First-principles data

We ran r²SCAN-L on Ca4PdPtAu2P4 (space group Imm2, no. 44) (remark: doubtful) and found that its density of states within about 0.4 eV of the Fermi level is 0.298 states/eV per atom.
When VWSi2C4 (space group P3m1, no. 156) is calculated with SG4, the volume is 11.0 Å³ per atom.
When AgSn2 (space group R-3m, no. 166) is calculated with LDA+SOC, the density of states within about 0.2 eV of the Fermi level is 0.458 states/eV per atom.
We ran HSE12 on CuMoO4-III (space group P-1) (-1.5% biaxial strain in the (010) plane) (remark: not the ground state) and found that its theoretical band gap is 3.52 eV.